First-principles data

V_{Bi}^0 in NaGeBiTe3 in P3m1 (24-atom simulation cell) was studied in HSE06, where its calculated widest DOS gap near the Fermi level E_F equals 1.014 eV, its calculated HOMO-LUMO energy gap ΔE_HL equals 0.000 eV and its largest local magnetic moment (spin contribution) equals 0.150 μB.
A neutral Ca interstitial in CaSc2In9 in P4/mmm (24-atom cell) was studied in HISS, where its N(E) within ~0.4 eV of E_F equals 0.358 states/eV per atom.
Within optB86b-vdW, a (100) film of IrSn4 (about 13 Å thick) is found to have a work function φ of 4.34 eV.
V_{Ca}^0 in a sheet of calcium lead bromide (Ca2PbBr6) (27-atom simulation cell) was studied in LDA, where its IP equals 7.12 eV.
Within LDA, the (11-20) surface of Ti2In in P63/mmc (4.7 Å film) (remark: doubtful: it includes the strain energy of another functional's geometry) is found to have a specific surface energy of 1.74 J m⁻².
Within r2SCAN, Ga6PSb5 in C2 is found to have a cell volume per atom of 27.2 A^3/atom.
Within HISS, a (100) slab of titanium cobalt nickel silicide (TiCo2NiSi2) in Pmn2_1 (3.6 Å thick film) (remark: doubtful: it includes the strain energy of another functional's geometry) is found to have a specific surface energy of 2.23 J m⁻².
Re_{Sb} (5-fold site) in orthorhombic Sb2S3 (site fraction 1/16) was studied in rVV10, where its calculated HOMO-LUMO energy gap ΔE_HL equals 0.021 eV.
Pt_{Pd} in Ir2PdZn4 intermetallic in I4/mmm (site fraction 1/4) was studied in HSE06, where its N(E) within ~0.4 eV of E_F equals 0.153 states/eV per atom.
Within PBEsol+DMFT, Rb3MnH5 in I4/mcm (remark: not the ground state) is found to have a largest local d moment surviving at long times in the paramagnet of 4.699 μB and an instantaneous d-shell moment (maximum over sites) of 4.733 μB.
Within r²SCAN+D3(BJ)-ATM, the (010) surface of CuIn2Se3Cl in Cm (4.1 Å film) is found to have an IP of 5.46 eV.
Within rVV10, ordered YOBr0.5I0.5 in P4mm (remark: doubtful) is found to have a hole effective mass (harmonic mean over directions) of 0.730 m0.
O substituting for N (site 2 of 4) in HfZr6N7 in I4/mmm (14.3% O) was studied in r2SCAN, where its N(E) within ~0.4 eV of E_F equals 0.340 states/eV per atom.
The (100) surface of SrBe2N2 in I4/mcm (11.2 Å film) was studied in HSE06, where its EA equals 2.52 eV.
In experiments on bulk CaCuO2 (P4/mmm), the band gap is 1.5 eV. Within HISS, a (110) slab of calcium copper oxide (CaCuO2) in Cmmm (13.5 Å thick film) is found to have a calculated band-gap energy of 0.00 eV.
Within PBEsol, a (001) slab of WIr3 intermetallic in Pmmn (9.6 Å thick film) is found to have a N(E) within ~0.2 eV of E_F of 1.022 states/eV per atom.
A (111) film of titanium telluride (Ti3Te) (ca. 7 Å thick) was studied in PBEsol, where its work function φ equals 3.94 eV.
Within HSE06, a (010) film of VMo2 intermetallic (approx. thickness: 11 Å, orientation: {110} (parent cubic basis)) is found to have a calculated band-gap energy of 0.00 eV.
Within PBEsol, a (010) slab of Rh3CuZn2 intermetallic in Cmmm (12.6 Å thick film) is found to have a N(E) within ~0.2 eV of E_F of 1.332 states/eV per atom.
Within r2SCAN, the (11-20) surface of LiMgH3 in R-3 (9.9 Å film) is found to have an IP of 5.58 eV.
Within SOGGA, a (110) slab of RhPt2Ni2Al5 intermetallic in P4/mmm (8.3 Å thick film) is found to have a calculated band-gap energy of 0.00 eV.
A (010) slab of CdSbO2Cl in P2_1/m (10.0 Å thick film) was studied in HISS+SOC, where its calculated band-gap energy equals 4.09 eV.
Co3Pt4Ni2 intermetallic in C2/m was studied in r2SCAN, where its minimum interatomic distance equals 2.541 Å.
A (100) slab of tantalum tungsten titanium carbide (Ta2WTiC4) in I-4m2 (6.6 Å thick film) was studied in HSE06, where its work function φ equals 3.51 eV.
The (11-20) surface of InNiO3 in R3c (7.8 Å film) was studied in HISS, where its EA equals 6.32 eV.
Within BLYP, S_{Se} (3-fold site) in a sheet of Bi2Se2Te (25% S-doped) (remark: doubtful) is found to have an IP of 5.11 eV.
Within PBEsol+DMFT, manganese platinum germanide (MnPtGe) in P-6m2 is found to have a largest local d moment surviving at long times in the paramagnet of 3.658 μB and an instantaneous d-shell moment (maximum over sites) of 3.789 μB.
Within HSE06, Sc4PdZnGa2 intermetallic in R-3m is found to have a N(E) within ~0.2 eV of E_F of 0.346 states/eV per atom.
The (110) surface of Ag2CdGeSe2Te2 in Fmm2 (15.3 Å film) was studied in LDA, where its IP equals 5.27 eV.
Se substituting for Te in 1T-HfTe2 in P-3m1 (1 in 18) was studied in SOGGA (remark: doubtful: it includes the strain energy of another functional's geometry), where its substitution energy E_sub equals -0.73 eV.
Within r2SCAN, the (100) surface of LaPtGa2Al in Imm2 (17.0 Å film) is found to have an avg. NN distance r_NN of 2.638 Å, a slab thickness d between the centres of the outermost atoms of 15.26 Å and a minimum interatomic distance of 2.424 Å.
V_{S}^0 (site 6 of 9) in Sn4TiS9Se in P1 (supercell size: 30 atoms, reference: pure elements) was studied in LDA (remark: doubtful: it includes the strain energy of another functional's geometry), where its formation enthalpy equals 1.93 eV.